| compound | symmetry | theory | shear modulus G [GPa] | modulus of elasticity in tension [GPa] | Poisson's ratio ν | ρ [g/cm3] | bulk modulus B [GPa] | universal anisotropic index |
|---|---|---|---|---|---|---|---|---|
| NbPd4Cu | C2/m | r²SCAN | 63.5 | 171 | 0.35 | 10.9 | 188 | 1.5 |